Calculated properties

Within hybrid DFT (HSE06), the (110) facet of Rh₅Pt₃ (P4/mmm) (9.6 Å film) is found to have a WF of 5.45 eV.